At the GGA-PBEsol level, V at the coincidence interface of Cu(111) with N-terminated WC-type TaN(0001) (one solute atom per 0.66 nm², matched at 4:3 surface cells, rotated by 30°, TaN strained by -0.6% and -0.6%) (remark: the same calculation in r2SCAN missed its lab check; an idealized interface, with no sites tried inside the TaN; the two sides sheared, so it depends on the coverage; the fracture surfaces are metastable) shows a Rice-Wang change in work of separation per solute atom, solute on the Cu fracture surface (negative if embrittling) of 2.88 eV.

At the optB88-vdW//rev-vdW-DF2 level, I elimination from adsorbed cyclo[C(CH2CH3)(SiI3)CHCHCHCH] to cyclo[C(CH2CH3)(SiI2)CHCHCHCH]* and I* on the NiSi(010) surface terminated by both Ni and Si (axes b < a < c) (remark: the same calculation in rev-vdW-DF2 missed its lab check; the surface itself rearranges; further bonds break past the saddle) shows a transition-state energy relative to the adsorbed reactant of 0.48 eV and a saddle-point energy with respect to the gaseous reactant of -1.69 eV.

According to HSE, B on Si's site next to Mg on Si's site in β-Si3N4 (P63/m) (charge 0, spin 1/2, about C1 symmetry, nucleus: N with 1 N at 1.44 Å and 3 Si at 1.88 to 2.03 Å, 1.44 Å from the atom with the most spin) has a p-orbital spin population in the atom's PAW sphere of 0.021 electrons.

At the PBEsol on r2SCAN geometries level, Nb diffusion by exchange with a vacancy in cubic Mo3Al (Pm-3n, No. 223) (occupying the Mo lattice site, associated with a missing Mo atom) (remark: not checked against measurements; an upper bound; activation energies built on it missed their lab check) shows a migration barrier in all three dimensions of 3.60 eV and a maximum saddle-point energy of the dopant-moving jumps, with the lowest dopant–vacancy pair as zero of 3.46 eV.

At the optB88-vdW on rev-vdW-DF2 geometries level, an ordered monolayer of the carboxylic acid C12H24O3 (R-COOH → RCOO* + H*, R = 11-hydroxyundecyl, H* on a surface anion) on bare monoclinic ZrO2(-111) (2.25 molecules per nm², 1 per cell) (remark: this kind of calculation missed its lab check; such changes were mostly too negative) shows a Φ_coated − Φ_uncoated (step in E_vac at zero band bending) of -1.99 eV.

According to binary-encounter-Bethe (BEB) theory on Hartree-Fock orbitals with an ωB97M-V threshold, gaseous NbCl4(NHtBu) (name: (tert-butylamido)tetrachloroniobium) (remark: not checked against measurements) has a total electron-impact ionization cross section at 10 eV of 0.00762 Å², a total electron-impact ionization cross section at 12 eV of 0.316 Å², a total electron-impact ionization cross section at 15 eV of 2.50 Å², a total electron-impact ionization cross section at 20 eV of 8.91 Å², a total electron-impact ionization cross section at 30 eV of 18.0 Å² and a total electron-impact ionization cross section at 50 eV of 25.8 Å².

At the PBE0-D3(BJ)/SMD//B3LYP-D4 level, HF2⁻-induced cleavage of the Sn-O bond in the Sn(CH3)(OH)2-OSn(OH)2CH3 cluster model of a tin-oxo resist, in aqueous solution (explicit solvation by 3 extra H2O, etchant conc. 1 M, alternate mechanism to the lowest found, via initial addition of the new ligand to the metal) (remark: this method missed its lab check; the metal has fewer neighbors than in many solids, so may react far more easily than its film; the metal may hold too few waters; ωB97M-V's barriers on metals are below measured ones; forms with a further bridge, which can be much lower, were left out) shows an effective activation Gibbs energy at 25 °C (maximum rise above the lowest preceding minimum, reactants included) of 28.0 kJ mol⁻¹.

According to HSE, the vacancy-Ti pair (v_{O}–Ti_{Mg}) in MgO (charge 0, spin 1, about C4v symmetry, nucleus: Ti with 5 O at 2.14 to 2.27 Å, part of the defect and with the most spin) (remark: not checked against measurements) has a ⁴⁷Ti QCC of -30.3 MHz and an EFG asymmetry parameter η of 0.00.

At the RPBE level, Sn_6 on the Ru(0001) surface with θ_H = 1 ML in fcc hollows (unreacted with the surface) (remark: the same calculation in r2SCAN+rVV10 missed its lab check; a larger cell may hold a lower, longer shape; rests on an intact structure that is metastable against reacting with the surface) shows an E_upright/heaped − E_flat of 0.29 eV.

According to harmonic transition-state theory on optB88-vdW//rev-vdW-DF2, the decomposition of adsorbed Mo(NH2)(PF3)5 to adsorbed Mo(PF3)5 and NH2 over the Mo/N-terminated (001) surface of β-Mo2N (remark: the same calculation in rev-vdW-DF2 missed its lab check on barriers; further bonds break past the saddle) has a log10 of the forward rate constant in s⁻¹ at 200 °C of 6.8, a log10 of the forward rate constant in s⁻¹ at 300 °C of 7.8, a log10 of the forward rate constant in s⁻¹ at 400 °C of 8.5 and a 300 °C reverse rate constant per site at unit coverages, log10(k/s⁻¹) of -2.2.

At the r²SCAN level, an O atom (neighbours Ga at 1.86 Å (which has 4 O), In at 2.09 Å (5 O), In at 2.22 Å (5 O); 2.57 Å from the defect) at an O vacancy (charge 0; the missing O was bonded to 3 In and 1 Ga; nearest metals Ga at 1.6 Å, In at 2.0 Å, In at 2.3 Å, In at 2.7 Å and Ga at 3.4 Å) in amorphous In-Ga-O with In:Ga = 3:1 (remark: not checked against measurements; a learned potential made the glass; it may ionize in a larger cell; with the core hole its sign may differ) shows an initial-state O 1s core-level binding energy shift relative to the O average in the defect-free film of 0.24 eV and a defect-induced initial-state shift in the O 1s binding energy of the same atom of 0.19 eV.

At the r2SCAN with a full core hole level, an O atom (neighbours Ga at 1.86 Å (which has 4 O), Ga at 1.86 Å (4 O), Ga at 2.04 Å (5 O)) in amorphous Ga-Zn-O with Ga:Zn = 2:1 (no defects, quench #7, broadening = 1 eV, energy calibrated to expt. ZnO peak) (remark: such values missed their lab check; a learned potential made the glass) shows an O K-edge onset energy (σ = 0.25 Mb) of 532.61 eV, a centre of gravity of the oxygen K-edge X-ray absorption spectrum over 528–548 eV of 538.63 eV and a photon energy hν of the single maximum in the O K-edge photoabsorption cross-section of 534.9 eV.